We ran DFT (PBEsol) on NiCuAl2 (P4/mmm) and found that its ΘD (elastic) is 495.4 K. We ran DFT (PBEsol) on MgSc2N (P63/mmc) (-1.5% biaxial strain in the (0001) plane) and found that its near-Fermi-level density of states (DOS, window half-width ≈ 0.2 eV) is 0.966 states/eV per atom, its strain energy is 5.891 meV/atom and its average of the two in-plane principal stresses (tension taken as positive) is -3.545 GPa. When V10Ru (No. 12) (+2% biaxial strain in the (001) plane, other dimensions held) is calculated with DFT (PBEsol), the computed band-gap energy is 0.0 eV. When Sn2TeSe6 (P-31m) is calculated with M08-HX, the computed band-gap energy is 2.7 eV. We ran PBEsol+DMFT on ZrTiSe3Te (No. 8) and found that its maximum long-time d-shell magnetic moment in the paramagnetic phase is 0.079 μ_B, its maximum short-time (τ = 0) d-shell moment is 1.485 μ_B and its quasiparticle mass renormalization is 1.088. We ran DFT (PBEsol) on In2AlN2As (No. 156) (+2% biaxial strain in the (0001) plane) (remark: doubtful) and found that its strain energy is 7.389 meV/atom. When CrSb2O6 (P42/mnm) is calculated with DFT (r2SCAN), the net magnetization is 0.3 μB per atom. We ran DFT (r2SCAN) on Ti3Si5C8 (No. 156) (-1% biaxial strain in the (11-20) plane) and found that its strain energy is 3.169 meV/atom and its average of the two in-plane principal stresses (tension taken as positive) is -4.362 GPa.